Computed values

zinc-blende aluminum monophosphide, Al<sub>P</sub> (q = 0), 32-site supercell
functional: HSEsol
calculated widest gap near the Fermi level: 0.416 eV
calculated gap between filled and empty levels: 0.000 eV
net spin moment of the cell: 2 μB
largest spin moment on one atom: 0.185 μB
lab value: undoped AlP (F-43m): band gap 2.45 eV (300 K, indirect)

IrNi3GeSi3 in Pm, Ga substituting for Si (next to 2 Ge, 1 Ir and 5 Ni), 1 in 12
functional: PBEsol
lattice constant a: 5.263 Å
lattice constant b: 3.359 Å
lattice constant c: 5.816 Å
mean distance from the doped site to its 8 nearest neighbours: 2.539 Å
change in volume per atom: 0.452 %

L11 PtCu, (11-20)-oriented surface, 8.2 Å thin film
functional: WC
remark: doubtful: it includes the strain energy of another functional's geometry
surface energy: 2.27 J/m²

Ge5STe4 in Cm
functional: PBEsol
lattice constant a: 7.278 Å
lattice constant b: 4.090 Å
lattice constant c: 16.70 Å
density: 6.100 g/cm³
mean distance to the nearest neighbour: 2.723 Å
β of the conventional cell: 97.44 °

monoclinic Hf<sub>2</sub>ZrTiO<sub>8</sub> in Pm, V<sub>O</sub> (q = 0) (next to 3 Hf and 1 Zr), relative to the pure elements, supercell of 24 atoms
functional: PBEsol
formation energy: 6.30 eV

hexagonal LaH<sub>2</sub>F in P6/mmm
functional: PBEsol
calculated band gap: 2.30 eV

triclinic Hg<sub>2</sub>ZnTe<sub>3</sub> in P1, As<sub>Te</sub> (site 5 of 6), substitution level 1/12
functional: PBEsol
calculated gap between filled and empty levels: 0.000 eV

delafossite PdCoO<sub>2</sub> in R-3m, (11-20)-oriented surface, 8.6 Å thin film
functional: PBE
density of states within about 0.2 eV of the Fermi level: 0.491 states/eV per atom